DFT results

Crystal & Space group & System & Functional & Result \\
\hline
Cs₁₈Ti₄O₁₇ & P1̄, no. 2 & - & r2SCAN & density 4.69 g/cm³; energy above competing phases 12 meV/atom; cohesive energy 4.15 eV/atom \\
RbPSeS₂ & Immm, no. 71 & - & an optimally tuned hybrid (PBE-based, with a spin-orbit correction) & calculated excess of the least direct gap over the band gap, by the optimally tuned hybrid 0.06 eV \\
Pb₁₅RhS₃₂ & I4, no. 79 & (211)-oriented surface & r2SCAN & surface energy 0.38 J/m² \\
Sr₆Cu₇Mn₄O₁₀S₆ & Cmm2, no. 35 & - & r2SCAN & density 5.36 g/cm³; energy above competing phases 15 meV/atom; cohesive energy 4.74 eV/atom; states at Fermi level 0.15 per eV per atom \\
Ba₃HfSnSe₄S₃ & P6₃, no. 173 & - & r2SCAN+rVV10 & density 5.03 g/cm³; energy above competing phases 41 meV/atom; cohesive energy 4.88 eV/atom \\
Zr₁₂Sn₂TcSiO₃₂ & Fmm2, no. 42 & - & PBE0 & energy of formation -3.14 eV per atom \\
HfGe₂O₆ & P4₂/mnm, no. 136 & - & r2SCAN & volume 10.4 Å³ per atom \\
BiTa3Nb15Sb10Te31 & P3m1 & - & r2SCAN+rVV10 & volume 24.0 Å³ per atom \\